First-principles data

VScNaCl₆ (space group P-31c) was studied in r2SCAN+U, where its magnetization M equals 0.3 μB per atom.
Pt₂IrMg (space group Cmmm) was studied in r²SCAN, where its plasma energy ħω_p equals 7.00 eV, its √⟨v_F²⟩ equals 6.48 ×10⁵ m/s, its ρλ equals 6.86 ×10⁻¹⁶ Ω m², its lowest plasma frequency ωp equals 6.05 eV, its plasma frequency along the direction where it is highest equals 7.96 eV and its product of resistivity and electron mean free path along the most favourable axis equals 5.60 ×10⁻¹⁶ Ω m².
Within r²SCAN, AlFe₈Nb₃ (space group P3m1) (remark: metallic, and in good metals electrons carry most of the heat) is found to have a ratio of bulk modulus to shear modulus of 1.87, a longitudinal wave velocity of 5.97 km s⁻¹, a transverse sound velocity of 3.33 km s⁻¹, a mean sound speed of 3.71 km s⁻¹, a θ_Debye of 466 K and a glass limit of κ_lat of 1.2 W/(m·K).
Within r²SCAN, CuLaCa (space group Cmcm) is found to have a mean Bader effective charge QB of Ca of 0.81 e, a mean Bader effective charge QB of La of 0.47 e and a mean Bader effective charge QB of Cu of -1.28 e.
SnCr₃Na₃O₈ (space group R-3m) was studied in r2SCAN+U, where its formation energy per atom equals -2.2 eV per atom.
Pd₂Ni₂TiZrHfAs₄ (space group Pm) was studied in r²SCAN, where its mean Bader effective charge QB of Hf equals 1.65 e, its mean Bader effective charge QB of Zr equals 1.67 e, its mean Bader effective charge QB of Ti equals 1.45 e, its mean Bader effective charge QB of Ni equals -0.15 e, its mean Bader effective charge QB of Pd equals -0.48 e and its mean Bader effective charge QB of As equals -0.88 e.
Within r2SCAN+U, VNb₂O₆ (space group P4₂/mnm) is found to have a dE_g/dP of -5.4 meV/GPa, a calculated slope of Eg versus the natural logarithm of volume of 1.06 eV, a calculated slope of the minimum direct gap vs. ln(V/V0) of 0.85 eV, a log-log slope of magnetic moment versus volume of 0.41 and a K of 197 GPa.
Within r²SCAN, LaPt4P6 (space group C2/c) is found to have a Fermi-level DOS projected onto La 5d orbitals (per eV per La atom) of 0.91, a Fermi-level DOS projected onto La 4f orbitals (per eV per La atom) of 0.090, a Fermi-level DOS projected onto Pt 5d orbitals (per eV per Pt atom) of 0.12 and a Fermi-level DOS projected onto P 3p orbitals (per eV per P atom) of 0.14.
Within r2SCAN shifted to the HSE06 gap, V₂TiBaO₈ (space group C2/m) is found to have a refractive index extrapolated to infinite wavelength of 2.04, an optical permittivity ε_opt of 4.16, a refractive index at a wavelength of 589 nm of 2.11, a Δn(λ → ∞) of 0.040, a birefringence at 589 nm of 0.038 and an Abbe value of 19.
Within r²SCAN, Cr₄GaZnSe₈ (space group F-43m) is found to have an average Bader volume per Zn atom of 15.3 Å^3, an average Bader volume per Ga atom of 16.2 Å^3, an average Bader volume per Cr atom of 10.9 Å^3 and an average Bader volume per Se atom of 27.9 Å^3.
YNa₃F₇ (space group Cm) was studied in r²SCAN, where its V/N equals 14 Å^3/atom.
Sr2Pd6GaGe (space group C2/m) was studied in r²SCAN, where its formation energy per atom equals -0.6 eV per atom.
TiCr₂S₄ (space group Cm) was studied in HSE06, where its calculated bandgap energy equals 0.6 eV.
BaGe₂F₆ (space group C2/c) was studied in r²SCAN, where its me*[010] equals 1.6 mₑ, its electron mass 12° off the c-axis equals 2.3 mₑ and its effective electron mass at 12° to the a* axis equals 4.3 mₑ.
Within r2SCAN shifted to the HSE06 gap, Er4Si2O7S3 (space group I41/amd) (remark: 4f levels left out) is found to have a threshold energy for direct absorption of 1 per micrometer of 3.99 eV, a calculated offset of the absorption onset above the band gap of 0.36 eV, a threshold energy for direct absorption of 10 per micrometer of 4.51 eV, an α_direct at λ = 589 nm of 0.00 per μm and an ideal solar cell efficiency for a 0.5 μm thick absorber with direct absorption only of 0.1 %.
Ti2Pd3Au4 (space group C2/m) was studied in r²SCAN, where its density of states at the Fermi energy equals 0.40 per eV per atom.
Within r²SCAN, NpAcSrN₄ (space group I4mm) is found to have an electron eff. mass (ab plane) of 44 mₑ.
Al₅ZnCo₆ (space group Cmmm) was studied in r²SCAN, where its Fermi-level DOS projected onto Co 3d orbitals (per eV per Co atom) equals 0.29, its Fermi-level DOS projected onto Zn 3d orbitals (per eV per Zn atom) equals 0.012 and its Fermi-level DOS projected onto Al 3p orbitals (per eV per Al atom) equals 0.068.
Within r2SCAN+rVV10, CdCeCsSe₃ (space group Cmcm) is found to have a Cs 5p electron count per atom (filled states) of 6.0, an occupied Cs 5p band center relative to the valence band maximum of -9.06 eV, a Ce 5d electron count per atom (filled states) of 1.8, a Ce 4f electron count per atom (filled states) of 1.3, an occupied Ce 4f band center relative to the valence band maximum of -0.24 eV and a Cd 4d electron count per atom (filled states) of 10.
Within r2SCAN+rVV10 shifted to the HSE06 gap, H₃OSbF₆ (space group I2₁3) is found to have a threshold energy for direct absorption of 10 per micrometer of 8.29 eV, an α_direct at λ = 589 nm of 0.00 per μm and an ideal solar cell efficiency for a 0.5 μm thick absorber with direct absorption only of 0.0 %.
Co₂NbY₂ (space group Immm) was studied in r²SCAN, where its bulk modulus equals 92 GPa.
Sn₂Ba₄O (space group P2₁/m) was studied in r²SCAN (remark: elastically unstable), where its elastic stiffness C46 equals -0.2 GPa.
AlPdY₂ (space group Fm-3m) was studied in r²SCAN, where its unscreened Drude plasma frequency ħω_p equals 4.87 eV, its first (lowest) plasmon energy equals 12.10 eV, its −ε′/ε″ (633 nm) equals 0.06, its solar energy absorption of an opaque layer equals 48 %, its visible transmittance T_vis at a film thickness of 10 nm equals 44 % and its absorptive part ε2 of the interband dielectric function averaged from 800 to 2500 nm equals 15.
GaAg₃Sr₂Ge₄ (space group P-4m2) was studied in r²SCAN, where its distance between the nearest silver and germanium atoms equals 2.58 Å, its distance between the nearest gallium and germanium atoms equals 2.67 Å and its distance between the nearest strontium and silver atoms equals 3.32 Å.